r2SCAN on HSE06 geometries gives an O-site vacancy in β-gallia in C2/m (charge +1, spin 1/2, on the O site with 3 Ga at a mean 1.91 Å, about Cs symmetry, nucleus: O with 3 Ga at 1.85 to 1.90 Å, 3.47 Å from the atom with the most spin, mean of 2 alike) (remark: this charge is never the stable one; in a test radical the isotropic part was over 25% off the all-electron value) an isotropic ¹⁷O hyperfine coupling a of -17.7 MHz and an axial ¹⁷O hyperfine coupling b (A∥ = a + 2b) of -2.29 MHz. rev-vdW-DF2 gives an adlayer of TiCp on Si-terminated C54-TiSi2(111) (in-plane cell area 1.82 nm²) (remark: not checked against measurements) a mean formation energy per adsorbate (0.6 per nm², against Ti(s), CH4(g) and H2(g)) of 3.09 eV, a mean formation energy per adsorbate (1.1 per nm², against Ti(s), CH4(g) and H2(g)) of 3.08 eV, a mean formation energy per adsorbate (1.7 per nm², against Ti(s), CH4(g) and H2(g)) of 3.08 eV, a mean formation energy per adsorbate (2.2 per nm², against Ti(s), CH4(g) and H2(g)) of 3.08 eV, a mean formation energy per adsorbate (2.8 per nm², against Ti(s), CH4(g) and H2(g)) of 3.29 eV and a mean formation energy per adsorbate (3.3 per nm², against Ti(s), CH4(g) and H2(g)) of 3.50 eV. transition-state theory on r2SCAN+rVV10 predicts that the reaction [C2H3O2]* + Mo(cht)(CO)3 → [C2H3O2]Mo(cht)(CO)2* + CO (Mo(cht)(CO)3 = tricarbonyl(cycloheptatriene)molybdenum) at a full inhibitor layer of acetic acid (bound by AcOH → C2H3O2* + ½ H2; 5.6 per nm²), less one molecule per cell, on clean TiN(100) surface (surface cell area 1.78 nm², p = 10 Pa) (remark: not checked against measurements; a spectator ligand has slipped on or left its metal; an unconfirmed saddle; with estimated vibrations) has a log10 of the net rate per site in s⁻¹, ignoring competing reactions (150 °C) of -19.6, a log10 of the net rate per site in s⁻¹, ignoring competing reactions (250 °C) of -16.5 and a log10 of the net rate per site in s⁻¹, ignoring competing reactions (350 °C) of -14.3. r2SCAN+rVV10 gives the reaction Ru(EtCp)2 → C14H17Ru* + H* (by C-H scission; Ru(EtCp)2 = bis(ethylcyclopentadienyl)ruthenium) at a full inhibitor layer of ethanol (bound by EtOH → C2H5O* + ½ H2; 6.7 per nm²), less one molecule per cell, on bare tungsten(110) (A = 1.48 nm² per cell) (remark: the reference layer relaxed to a lower form) a Bader charge of the reacting C atom at the transition state of -0.22 e and a Bader charge of the reacting H atom at the transition state of -0.19 e. r2SCAN with HSE06 band edges predicts that a Cr-for-Mg substitution in magnesium aluminum oxide spinel (remark: a charge may not be stable; the carriers may be the host's own; this method missed its lab check) has a highest stable charge of 4 e. B2GP-PLYP-D3(BJ)//ωB97X-D3(BJ) gives the gas-phase reaction e + Ru(OH) → OH⁺ + Ru + 2e (remark: not checked against measurements; an atom's spin-orbit lowering may be too small) a thermochemical threshold energy at 0 K of 16.19 eV. r2SCAN+rVV10 gives Be-doped antipolar orthorhombic Pbca ZrO2 with 3.12% Be on the cation sites and 1.56% charge-compensating O vacancies on the O sites (cell and ions relaxed to zero stress, single Zr31BeO63 SQS cell) a mean Bader charge of Be of 1.76 e, a mean Bader charge of Zr of 2.69 e and a mean Bader charge of O of -1.35 e. r2SCAN ΔSCF gives a Zn atom (neighbours O at 1.89, 1.99, 2.00 and 2.02 Å; nearest metal Zn at 2.61 Å; 3.93 Å from the defect) at interstitial H (charge +1; as a hydroxyl; nearest metals Zn at 2.5 Å, In at 2.6 Å, Zn at 2.6 Å, Zn at 2.6 Å and Zn at 2.6 Å) in amorphous In-Zn-O with In:Zn = 1:3 (remark: not checked against measurements; a learned potential made the glass; without the cell's charged background, about 0.2 eV higher per unit of positive charge) a core-level Zn 2p binding-energy shift (relative to its element's mean in the defect-free film) of 0.19 eV. r²SCAN gives a Zn atom (bonded to 4 O; 3.59 Å from the defect) at an O vacancy holding two H (charge 0; as two H on metals; the missing O was bonded to 4 In; nearest metals In at 1.9 Å, In at 2.2 Å, In at 2.4 Å, In at 2.4 Å and Ga at 3.4 Å) in amorphous In-Ga-Zn oxide (In:Ga:Zn = 3:1:2) (remark: not checked against measurements; a learned potential made the glass; with the core hole its sign may differ) an initial-state Zn 1s binding-energy shift (relative to its element's mean in the defect-free film) of 0.11 eV and an initial-state Zn 1s binding-energy shift (relative to the same atom without the defect) of -0.15 eV. ωB97M-V/SMD//B3LYP-D4 predicts that the wet-etch step in which aqueous OH⁻ with N(CH3)4⁺ cleaves the Ge-Ge bond of GeH2(GeH3)-GeH3 (cluster model of Ge) (3 extra explicit H2O, [preassociated etchant] = 1 M, direct route, no adduct) (remark: this method missed its lab check) has an electronic energy of the reactant complex relative to the separated reactants of -31.8 kJ/mol, an electronic energy of the intermediate relative to the separated reactants (with the bond broken and a new group on the center) of 16.6 kJ/mol, an electronic energy of the second transition state relative to the separated reactants (H transfer) of 55.0 kJ/mol and an electronic energy of the product complex relative to the separated reactants of -12.2 kJ/mol. r2SCAN+rVV10 gives the ligand transfer F* + SiHCl(CH3)2 → Cl* + SiHF(CH3)2, which hands Cl to a top In atom (originally bonded to 6 F) on (01-12) facet of InF3 (surface area of 1.17 nm² per cell) (remark: not checked against measurements) an adsorption energy before reaction (negative if bound) of -0.53 eV, a reaction energy (from the separated reactants to the separated products) of -0.71 eV, a reaction energy (from the separated reactants to the adsorbed products, before desorption) of -1.20 eV and a desorption energy of the gaseous product of 0.49 eV. r2SCAN+rVV10 gives hydroxylated α-Al2O3(0001), with 15.3 bridging OH per nm², after adsorbing 2.9 HF per nm² (1.37 nm² cell) (remark: a rebuilt layer, which a real surface needn't reach; from a provisional projection) a mean F-Al ICOHP (added F bonded to 2 Al) of -4.88 eV and a mean F-Al bond order ICOBI (added F bonded to 2 Al) of 0.34. ωB97X-D3(BJ) gives gaseous [(GaBr3)2]⁻ (doublet, rearranged, anion of: gallium tribromide dimer) a Hirshfeld charge on each Ga atom of 0.21 e, a Hirshfeld charge on each Br atom of -0.24 e, a Hirshfeld spin population on each Ga atom of 0.26 and a Hirshfeld spin population on each Br atom of 0.08. ωB97M-V/SMD//B3LYP-D4 with 12 explicit outer waters and a learned potential's vibrations gives the aqueous conversion of [Sc(HPO4)(H2O)5]⁺ (capped trigonal prismatic, singlet, ligand bound by 2 phosphoryl O, protonated at phosphoryl O) to [Sc(HPO4)(H2O)6]⁺ (capped octahedral, singlet, ligand bound by 1 phosphoryl O, protonated at phosphoryl O) (balanced by liquid water; ligand, in any protonation state: phosphate) (remark: not checked against measurements; unsure by about 10 kJ/mol) a standard Gibbs energy change at 25 °C of 6.0 kJ/mol. PBEsol + transition-state theory with r2SCAN vibrations predicts that trigonal intermetallic Pd2Al3 in P-3m1 (stoichiometric compound) (remark: the same calculation in r2SCAN missed its lab check on diffusion in compounds; a lower path may exist) has a Arrhenius activation energy at 300 °C of the net-transport (not tracer) diffusivity of Pd (along c) of 3.35 eV, a log10 of the net-transport (not tracer) diffusivity of Pd in cm²/s at 100 °C (along c) of -45.1, a log10 of the net-transport (not tracer) diffusivity of Pd in cm²/s at 300 °C (along c) of -29.3 and a log10 of the net-transport (not tracer) diffusivity of Pd in cm²/s at 400 °C (along c) of -25.0. r²SCAN gives a Ga atom (bonded to 5 O at 1.83 to 2.34 Å) in amorphous InGaZnO_x (In/Ga/Zn molar ratio 1/3/2) (pristine, quenched model 4) (remark: such values missed their lab check; a learned potential made the glass) a quadrupole coupling C_Q of ⁷¹Ga of 22.4 MHz and a field-gradient asymmetry η of 0.33.